InCd3La6 in Pmm2 by DFT (r2SCAN) → compression modulus 41 GPa
2H-SnS2 in P-3m1, +0.8% biaxial strain in the (10-10) plane by DFT (LDA) → calculated E_gap 1.04 eV [lab value: unstrained SnS2 (CdI2 type, berndtite, P-3m1): band gap 2.2 eV]
CuRu7 in Fm-3m by PET-OMat-S (machine-learned potential) → longitudinal wave velocity of the polycrystalline aggregate 6.253 km s⁻¹, polycrystalline transverse sound velocity 3.471 km s⁻¹, θ_D from elastic constants 481.5 K
Ni2Zr2Ca in I4/mmm, lattice fixed to that of CaZr2Ir2 by DFT (r2SCAN) → average nearest-neighbor distance 2.816 Å, Ni-site bond length averaged over the 5 nearest neighbours 2.667 Å